Q: What does DFT-r2SCAN give for CuIn2SbSe2 [F222, no. 22]?
A: The atomic volume is 28.0 A^3/atom.

Task: estimate the DFT-r2SCAN result for substitutional iron on the aluminum site (next to 6 Al, 3 Co, 4 Rh and 1 Ru) in Al5Co2Rh2Ru [Cm, no. 8] (1-in-15 replacement).
Answer: ΔE_sub 1.52 eV

Task: estimate the DFT-HSE06 result for a film, in (100) orientation, of Al3Ti2 (parent-cubic {110} orientation, thickness of about 8 Å, with replacement of the outermost aluminum by silicon).
Answer: work function Φ 3.87 eV

Task: estimate the DFT-r2SCAN result for the (1 0 1) facet of Cu2Sc2Sn [P4/mbm, no. 127] (d_slab = 4.7 Å).
Answer: average nearest-neighbor distance 2.578 Å, slab thickness between the outermost nuclei 3.558 Å and shortest interatomic contact 2.424 Å

Task: estimate the r2SCAN+SOC result for Br4I2K2Te [C2/m, no. 12] (remark: doubtful).
Answer: electron effective mass 0.81 m₀

Q: What does DFT-PBEsol give for Ta5WSn2 [P-4m2]?
A: The atomic volume is 17.9 A^3/atom.

Task: estimate the DFT-HSE06 result for the (10-10) facet of Al4PtSi [R-3m, no. 166] (d_slab = 6.1 Å).
Answer: electronic density of states near the Fermi level (within about 0.2 eV) 0.297 states/eV per atom

Task: estimate the SevenNet-l3i5 (machine-learned potential) result for CoFe2Mn2 [R3m, no. 160].
Answer: ΔHf 0.02 eV atom⁻¹

Task: estimate the DFT-PBEsol result for MnHfAs2 [P-3m1].
Answer: electronic density of states near the Fermi level (within about 0.4 eV) 0.502 states/eV per atom, spin polarisation of the electronic states near the Fermi level -11.15 %, Hill-averaged shear modulus GH 58.11 GPa, Young's modulus (Voigt–Reuss–Hill average) 142.7 GPa, elastic stiffness constant C11 158.1 GPa and elastic stiffness constant C12 64.17 GPa

Task: estimate the DFT-PBEsol result for CuMg2 [Fddd, no. 70].
Answer: electronic density of states near the Fermi level (within about 0.4 eV) 0.329 states/eV per atom

Q: What does DFT-r2SCAN give for the (1 0 1) facet of Ag2ScY3 [P4/mmm, no. 123] (d_slab = 17.0 Å)?
A: The work function Φ is 3.41 eV.

Task: estimate the DFT-HSE06 result for the (1 1 0) facet of AuMgSb [F-43m, no. 216] (d_slab = 6.8 Å).
Answer: calculated energy band gap 0.00 eV

Q: What does PET-MAD-S 1.6 (machine-learned potential) give for a neutral silver antisite on the gold site (next to 4 Ag and 8 Au) in AgAu2 [I41/amd, no. 141] (24-atom supercell, Au-rich conditions)?
A: The energy of formation is 0.04 eV.

Task: estimate the PET-OMAD-S (machine-learned potential) result for a neutral missing gallium atom in Ga2ScY2 [P4/mbm, no. 127] (vs. pure elements, 30 atoms/cell).
Answer: energy of formation 2.02 eV

Task: estimate the DFT-r2SCAN result for the (0 1 0) facet of AlCdCuTe3 [Cm, no. 8] (d_slab = 8.7 Å).
Answer: IP 5.10 eV

Task: estimate the rev-vdW-DF2 result for I2Se2Zr [P-1, no. 2].
Answer: ΔHf -1.09 eV atom⁻¹

Task: estimate the DFT-PBEsol result for a neutral V vacancy in FeVO4 [Imma] (24-atom cell).
Answer: calculated largest spacing between adjacent energy levels near the Fermi level 0.201 eV and calculated electronic gap between occupied and empty levels 0.000 eV
Experiment gives undoped FeVO4 (P-1) an optical gap of 2.1 eV.

Task: estimate the r2SCAN+D4 result for the (1 1 0) facet of Bi3Se2Te2 [C2/m, no. 12] (d_slab = 8.3 Å).
Answer: electron affinity (EA) 4.19 eV

Task: estimate the r2SCAN+D3(BJ) result for BeAg2GeS4 [I-4].
Answer: calculated largest spacing between adjacent energy levels near the Fermi level 2.019 eV and calculated electronic gap between occupied and empty levels 2.019 eV

Task: estimate the r2SCAN+SOC result for the (11-20) facet of AsHf2P [R3m, no. 160] (d_slab = 7.3 Å).
Answer: work function Φ 4.04 eV

Q: What does DFT-PBEsol give for CsNa2TaSeS3 [Cm]?
A: The mean nearest-neighbour distance of S is 2.271 Å and the mean nearest-neighbour distance of Se is 2.416 Å.

Task: estimate the MS2 result for a neutral Cu vacancy in RuCuAl4 [P4/mmm] (under +0.75% of biaxial strain in the (001) plane, 24-atom cell, from the pure elements) (remark: doubtful: it includes the strain energy of another functional's geometry).
Answer: energy of formation 0.89 eV

Q: What does DFT-PBEsol give for PtNi2Si3 [R3m]?
A: The electronic density of states near the Fermi level (within about 0.2 eV) is 0.421 states/eV per atom.

Q: What does DFT-r2SCAN give for Ag12Ga3Sn [P4/mmm, no. 123]?
A: The lattice parameter along the a axis is 4.138 Å and the c is 16.29 Å.